Simulation summary

WSSe (space group R3m), two-dimensional structure, 1-layer; PBE+rVV10L (remark: doubtful); electron effective mass 0.69 mₑ
Y2ScInAl8N12 (space group Cm); TPSS; electron effective mass 0.35 mₑ
B6P5N (space group P31m); GFN1-xTB (tight binding); electron effective mass 0.91 mₑ
LuInGaAlO6 (space group Cm); PBE+D3; electron effective mass 0.28 mₑ
Sn3SiGe2N8 (space group Pm); PBEsol; electron effective mass 0.20 mₑ
Mg2Zn2SiGeO8 (space group Imm2); PBEsol; electron effective mass 0.30 mₑ
Mg3HgGe2Se8 (space group C2); optB88-vdW; electron effective mass 0.12 mₑ
GaAl4BAs6 (space group Cm); PBE (remark: doubtful: the gap is so narrow that the bands may be inverted); electron effective mass 0.09 mₑ